Computed values

| compound | space group | system | method | remark | result |
|---|---|---|---|---|---|
| β-Si3N4 | P63/m | As on Si's site, charge -3, As relaxed off the site, like an interstitial beside a vacancy, no free-carrier scattering, 1e20 defects/cm³, 300 K, relaxation-time approximation | HSE06 (partly with r²SCAN force constants) + T-matrix and Boltzmann transport | the same calculation in r2SCAN missed its lab check on dopants that give free carriers; the defect's scattering is probably a little low; this method makes the pure crystal's conductivity far too high | phonon frequency (below which 50% of the heat is carried) 2.5 THz; phonon mean free path (below which 50% of the heat is carried) 280 nm |
| cubic AlNi3 | Pm-3m, cubic | L1_2 phase, under uniaxial tensile stress along [111] | PBEsol | past the first instability in PBEsol | distance between the Ni-Ni neighbours that the load stretches most (at 12.5% tensile strain) 2.688 Å; distance between the Ni-Ni neighbours that the load stretches most (at 15% tensile strain) 2.730 Å; distance between the Ni-Ni neighbours that the load stretches most (at 17.5% tensile strain) 2.772 Å; distance between the Ni-Ni neighbours that the load stretches most (at 20% tensile strain) 2.814 Å; distance between the Ni-Ni neighbours that the load stretches most (at 22.5% tensile strain) 2.857 Å; distance between the Ni-Ni neighbours that the load stretches most (at 25% tensile strain) 2.901 Å |
| bond scission in Co(CO)3(NO)* to give Co(CO)2(NO)* and CO* on the CoSi(100) slab terminated by Co and Si and precovered with silicon at 13.7 atoms/nm² | - | periodic surface cell of 1.17 square nanometres | harmonic transition-state theory on r²SCAN+rVV10//rev-vdW-DF2 | the same calculation in rev-vdW-DF2 missed its lab check on clean surfaces' barriers; the slab's lower magnetic state isn't used; may be too fast, as any rise to the separated fragments isn't counted | log10 of the reaction probability per collision from the gas (300 °C) 0.0 |
| van der Waals bilayer of WSSe in AbA BcB registry with the Se sides of its two Se-W-S layers facing each other | - | at 8 GPa vertical pressure, sites listed from the bottom up, capitals for anions | r²SCAN+rVV10 | not checked against measurements | interlayer spacing between the facing atomic planes 2.783 Å; electrostatic potential step (vacuum above minus below) -107.6 mV; interlayer shear mode of rigid layers 29.0 cm-1; interlayer breathing mode of rigid layers 52.5 cm-1; splitting of the top two valence bands at K 147 meV; mean electrostatic potential at the upper layer's atoms minus the lower's -103.8 mV |
| amorphous mixed oxide of indium, gallium and zinc in the atomic proportions 1:3:2 | - | Zn atom (neighbours O at 2.02, 2.03, 2.03 and 2.17 Å; H at 1.83 Å; nearest metal Zn at 2.96 Å; 1.83 Å from the defect) at interstitial H (charge -1; as H on metal; nearest metals Zn at 1.8 Å, In at 2.0 Å, Zn at 2.6 Å, Ga at 2.8 Å and Ga at 2.9 Å) | r²SCAN ΔSCF | not checked against measurements; a learned potential made the glass; usually not the lowest form at this charge; without the cell's charged background, about 0.2 eV higher per unit of positive charge | core-level Zn 2p binding-energy shift (relative to its element's mean in the defect-free film) -0.06 eV |
| the transition state in the aqueous cleavage of the Ti-O bond of Ti(OH)2F-OTi(OH)3 (a cluster model of TiO2) by acid hydrolysis with H3O⁺ | - | 3 further explicit waters, etchant at 1 mol/L, hydrolysis; at this point: Ti-O breaks | B3LYP-D4/C-PCM | - | Ti-O distance (bond to the leaving group) 3.059 Å; magnitude of the imaginary frequency 56 cm-1 |
| clean AlN(10-10) surface | - | ordered monolayer of the thiol C11H24S (R-SH → RS* + H*, R = undecyl, H* on a surface anion), packing density 2.59 molecules/nm², 2 per supercell | optB88-vdW on rev-vdW-DF2 geometries | not checked against measurements | reaction energy per molecule (from the uncoated surface and the gas, negative if favourable) -4.23 eV |
| a shorted capacitor of polar (Pca21) Hf0.5Zr0.5O2 (001) between O-ended IrO2(100) electrodes | - | 8 cation planes thick, ordered alloy, rutile IrO2 strained to fit the film, abrupt single-domain model, polarization counted from cubic fluorite, with 1/2 O removed and 1/2 F added for each outermost cation at its top interface, polarized away from the top interface, at the interface that the polarization points toward | r²SCAN+rVV10 | not checked against measurements; the film reconstructed here | areal density of contacts from the film's O to the electrode's Ir 7.6 per nm²; shortest length of contacts from the film's O to the electrode's Ir 1.91 Å; mean length of contacts from the film's O to the electrode's Ir 2.03 Å; areal density of contacts from the film's Hf to the electrode's O 5.0 per nm²; shortest length of contacts from the film's Hf to the electrode's O 2.03 Å; mean length of contacts from the film's Hf to the electrode's O 2.12 Å |
| MoC | P-6m2 | dissolved Pt, rich limits set by the pure elements or spontaneous vacancies, ignoring other compounds | optB86b-vdW on r²SCAN geometries | not checked against measurements | equilibrium activation energy of diffusion as an interstitial, from its most stable site (Mo-rich) 8.61 eV; equilibrium activation energy of diffusion as an interstitial, from its most stable site (C-rich) 9.06 eV |
| Sc substituting for one Pt atom in the first layer of the Pt(111) surface | - | - | rev-vdW-DF2 | this method missed its lab check on pure metals | substitution energy (Sc taken from solid Sc, Pt returned to solid Pt) -3.94 eV; segregation energy (from the like site 4.6 Å deep, negative if this site is favored) 0.34 eV |
| hexagonal ZnO | P6_3mc, hexagonal | hexagonal wurtzite, hydrostatic pressure held at 8 GPa, stretched along [0001], other stresses kept at their hydrostatic values, stress and strain zeroed after pressurization | r2SCAN | - | strain enthalpy (at 15% tensile strain) 133.9 meV/atom; strain enthalpy (at 17.5% tensile strain) 186.2 meV/atom; strain enthalpy (at 20% tensile strain) 246.0 meV/atom; strain enthalpy (at 22.5% tensile strain) 310.8 meV/atom; strain enthalpy (at 23.8% tensile strain) 343.4 meV/atom; strain enthalpy (at 25% tensile strain) 373.4 meV/atom |
| nitrided SiO2 on the (11-20) face of 4H-SiC | - | Si atom (bonded to 4 O at 1.60 to 1.64 Å; 5.2 Å from the defect's centre; 3.5 Å into the amorphous SiO2 from the interface) at interstitial H (charge +1; at the interface) in a stack | PBEsol ΔSCF on HSE06 geometries | atoms' shifts narrowly missed their lab check; one small model of the interface; the frozen core made Si's shifts 12% too large in test molecules; includes this model's interface dipole | core-level Si 2p binding-energy shift (relative to the mean line inside the 4H-SiC without the defect) 3.05 eV; initial-state part of the Si 2p shift (relative to the mean line inside the 4H-SiC without the defect) 1.51 eV; final-state (screening) part of the Si 2p shift (relative to the mean line inside the 4H-SiC without the defect) 1.54 eV |
| bare Rh(111) following iodine adsorption, 8.0 × 10¹⁴ cm⁻² I added | - | reaction HI(g) → I(surface) + 1/2 H2(g), in-plane supercell area: 0.75 nm2 | rev-vdW-DF2//r²SCAN+rVV10 | r2SCAN+rVV10 missed its lab check; r2SCAN+rVV10's magnetism here may be an artefact | mean reaction energy (from zero up to this coverage) -1.43 eV |
| clean m-ZrO2(-111) | - | surface Zr atom (bonded to 6 O, and to Cl of the adsorbate; 1.3 Å below the adsorbate-free surface's top heavy atom; one of 2 alike) beside reacted SiH3Cl (split into SiH3 (on O) and Cl (on Zr)), adsorption density 0.75 nm⁻² | r²SCAN ΔSCF on r²SCAN+rVV10 geometries | its lab check passed, but had no case like this; other products may be lower; less sure for a transition metal in a compound | core-level Zr 3d5/2 binding-energy shift (relative to the substrate's own line) 0.07 eV; initial-state part of the Zr 3d5/2 shift (relative to the substrate's own line) 0.05 eV; final-state (screening) part of the Zr 3d5/2 shift (relative to the substrate's own line) 0.02 eV |
| a-InGaZnO4 (cooling rate 3 K/ps) | - | In atom (bonded to 5 O; 3.26 Å from the defect) at interstitial H (charge -1; as H on metal; nearest metals Zn at 1.6 Å, Ga at 1.7 Å, Zn at 3.0 Å, Ga at 3.2 Å and In at 3.3 Å) | r2SCAN | such values missed their lab check, which had only other elements; a learned potential made the glass; usually not the lowest form at this charge | quadrupole coupling C_Q of ¹¹⁵In 178 MHz; field-gradient asymmetry η 0.57 |
| hydroxyl-covered (0001) face of hexagonal La2O3 with an areal density of 10.0 OH nm⁻² | - | reaction O-Zr(C5H5)(NMe2)2* + H2O → O-Zr(C5H5)(NMe2)(OH)* + HNMe2 (co-reactant's ligand exchange; following O-H* + ZrCp(NMe2)3 → O-Zr(C5H5)(NMe2)2* + HNMe2; the grafted Zr is bonded to one O and one OH of the surface), 1.20 nm² simulation cell | transition-state theory on rev-vdW-DF2//r²SCAN+rVV10 | r2SCAN+rVV10 missed its lab check on barriers; the barrier may be largely the molecule's release from another site | log10 of the rate constant of crossing the barrier in s⁻¹ (from the adsorbed state, 100 °C) 8.7; log10 of the rate constant of crossing the barrier in s⁻¹ (from the adsorbed state, 200 °C) 9.7; log10 of the rate constant of crossing the barrier in s⁻¹ (from the adsorbed state, 300 °C) 10.4; log10 of the rate constant of crossing the barrier in s⁻¹ (from the adsorbed state, 400 °C) 10.8 |